According to PBE0-D3(BJ)//ωB97X-D3(BJ), the electron-impact fragmentation of Ir(CO)(PF₃) gas into the anion Ir(PF₃)⁻ and the cation CO⁺ (remark: not checked against measurements; includes a large, rough spin-orbit shift; a ground state's spin is unsure) has a thermochemical threshold at 0 K of 15.00 eV.

According to ωB97M-V//ωB97X-D3(BJ), the gas-phase dissociative ionization e⁻ + ZnH(NEtMe) → ZnH⁺ + NEtMe + 2 e⁻ (remark: not checked against measurements) has a thermochemical threshold at 0 K of 10.80 eV.